A surface Mo atom (bonded to 2 O and 10 Mo, and to N of the adsorbate; 1.0 Å below the adsorbate-free surface's top heavy atom) beside reacted Hf(NEtMe)4 (split into C9H24HfN3 (on Mo and O) and C3H8N (on Mo)) on Mo(110), with half a layer of O in threefold hollows (2×1) (coverage 0.55 per nm²) was studied in r2SCAN on r2SCAN+rVV10 geometries (remark: other products may be lower), where its Bader charge of Mo (ground state) equals 0.83 e and its Bader charge of Mo (with the core hole, counting its charge) equals 0.36 e.

An O atom (in C7H12NOZr; bonded to H and Zr, and to Hf of the surface) of the adsorbed product of the step O-Zr(C5H5)(NMe2)2* + H2O → O-Zr(C5H5)(NMe2)(OH)* + HNMe2 (earlier: ZrCp(NMe2)3 binds at O-H and loses NMe2 as HNMe2) on hydroxylated monoclinic HfO2(-111) surface (2.3 terminal OH/nm², 2.3 bridging OH/nm²) (at a coverage of 0.76/nm²) was studied in HSE06 ΔSCF on r2SCAN+rVV10 geometries (remark: not checked against measurements; the product may have lower forms), where its core-level O 1s binding-energy shift (relative to O bonded to 2 H in gaseous H2O) equals -2.71 eV.